First-principles data

Calculations on BaAgHgGa3 [P6_3/mmc] with r2SCAN meta-GGA yield a formation enthalpy of -0.26 eV atom⁻¹.
Calculations on La6As3Bi2Sb [C2/m] with BEEF-vdW (remark: doubtful: it includes the strain energy of another functional's geometry) yield a formation enthalpy of -1.25 eV atom⁻¹.
With MACE-MPA-0 (machine-learned potential), we obtain for SbInO3 [R3c] a formation enthalpy of -1.54 eV atom⁻¹.
Calculations on LaYBC2 [I4mm] with WC (remark: doubtful: it includes the strain energy of another functional's geometry) yield a formation enthalpy of -0.37 eV atom⁻¹.
Calculations on CaMgAg5 [I-4m2] with BEEF-vdW yield a formation enthalpy of -0.21 eV atom⁻¹.
Calculations on Ti2CrCN2 [Immm] with HSE06 hybrid DFT (remark: doubtful: it includes the strain energy of another functional's geometry) yield a formation enthalpy of -1.22 eV atom⁻¹.
Calculations on Sc6SbSe5 [C2/m] with HSE06 hybrid DFT (remark: doubtful: it includes the strain energy of another functional's geometry) yield a formation enthalpy of -1.64 eV atom⁻¹.
With rev-vdW-DF2, we obtain for an atomically thin sheet of Mo2VS3Se3 [Cm] (thickness 1 layer) a formation enthalpy of -0.78 eV atom⁻¹.